With r²SCAN, we obtain for diffusion of Cu along the fcc Rh Σ5 (310)[001] symmetric tilt GB (remark: this method missed its lab check) a relative energy of substitutional Cu, referenced to the most stable Cu state there of 0.00 eV, a substitutional copper–rhodium vacancy pair energy relative to the most stable copper state there of 1.30 eV and an excess energy of interstitial or interstitialcy Cu over the most favorable Cu state there of 0.44 eV.
With PBEsol, we obtain for Cu diffusion along the Σ7 (321)[-111] symmetric tilt grain boundary in fcc Ir (remark: the same calculation in r2SCAN missed its lab check) a relative energy of substitutional Cu, referenced to the most stable Cu state there of 0.00 eV, a substitutional copper–iridium vacancy pair energy relative to the most stable copper state there of 1.37 eV and an excess energy of interstitial or interstitialcy Cu over the most favorable Cu state there of 0.90 eV.
Calculations on Cu diffusion along the coincidence interface of Ru(0001) with N-terminated WC-type TaN(0001) (matched at 16:13 surface cells, rotated by 13.9°, TaN strained by 2.2% and 2.2%) with r²SCAN (remark: this method missed its lab check; an idealized interface) yield a relative energy of substitutional Cu, referenced to the most stable Cu state there of 0.00 eV.